## pristine monoclinic ZrO2(-111), C atom (bonded to 3 H and In; C-In 2.19 Å) of intact adsorbed InMe3, surface coverage 0.75 nm⁻²
PBEsol ΔSCF on r2SCAN+rVV10 geometries results
remark: not checked against measurements
C 1s XPS chemical shift vs. gas-phase In(CH3)3 (C bonded to 3 H and In): -0.86 eV

## anatase TiO2(001) with a terminal hydroxyl coverage of 4.7 OH/nm², reaction O-H* + O-TiI3* → (O)2TiI2* + HI (later ligand exchange; following O-H* + TiI4 → O-TiI3* + HI; the grafted Ti is bonded to one O and one OH of the surface), 1.28 nm² supercell
RPBE//r2SCAN+rVV10 results
remark: r2SCAN+rVV10 missed its lab check on barriers
activation energy barrier (Ea): 0.24 eV
reverse barrier from the adsorbed products: 0.38 eV
overall barrier height, largest energy difference between any state and a later, higher one, counting desorption: 0.24 eV